First-principles data

[DFT (PBEsol)] Nb1 O8 Ti3 (space group #21), (001) plane strained biaxially by +1%: largest local magnetic moment (spin contribution) = 0.000 μ_B
[DFT (PBE)] Ag1 Ni1 Sb1 (space group #33): largest local magnetic moment (spin contribution) = 0.000 μ_B
[DFT (LDA)] Cr1 Li1 S2 (space group #164): largest local magnetic moment (spin contribution) = 2.627 μ_B [experimental value: ordered moment = 2.26 μB (for Cr, powder neutron diffraction)]
[DFT (r2SCAN)] Ca1 Cr1 Ge1 O5 (space group #15): largest local magnetic moment (spin contribution) = 2.190 μ_B
[DFT (PBEsol)] Al1 Gd1 O3 (space group #156): largest local magnetic moment (spin contribution) = 6.990 μ_B [experimental value: Al1 Gd1 O3 (Pnma): ordered moment = 6.1 μB (for Gd, below 0.83 of the Néel temperature, neutron diffraction)]
[DFT (PBE)] Fe1 Hf2 Ni3 (space group #194): largest local magnetic moment (spin contribution) = 0.290 μ_B
[hybrid DFT (HSE06)] O4 V1 W1 (space group #65): largest local magnetic moment (spin contribution) = 1.532 μ_B
[PBE+U] Ag1 Cs2 O4 V1 (space group #36): largest local magnetic moment (spin contribution) = 0.000 μ_B
[DFT (PBE)] As5 Lu4 Ni9 (space group #166): largest local magnetic moment (spin contribution) = 0.000 μ_B
[DFT (r2SCAN)] Ba1 Mn1 O5 Sr2 (space group #140): largest local magnetic moment (spin contribution) = 2.650 μ_B
[hybrid DFT (HSE06)] Fe2 O4 Ti1 (space group #227): largest local magnetic moment (spin contribution) = 3.443 μ_B [experimental value: Fe2 O4 Ti1 (phase not stated): ordered moment = 4.2 μB (for Fe, 4.2 K)]
[PBE+U] NiAl3O6 (space group Pc): largest local magnetic moment (spin contribution) = 1.430 μ_B
[DFT (PBE)] Ag1 F6 Fe1 K2 (space group #225), ε_[111] = -2%, uniaxial (remark: not the ground state): largest local magnetic moment (spin contribution) = 4.093 μ_B, energy difference ΔE with respect to the unstrained lattice = 0.859 meV per atom, uniaxial tensile stress (negative in compression) = -0.542 GPa
[PBE+U] sarcopside-type Ni3P2O8, P = 9 GPa: largest local magnetic moment (spin contribution) = 1.809 μ_B
[PBE+U] O7 Ru2 V1 Y1 (space group #15): largest local magnetic moment (spin contribution) = 1.940 μ_B
[DFT (r2SCAN)] F6 Li1 Pb1 V1 (space group #163): largest local magnetic moment (spin contribution) = 1.850 μ_B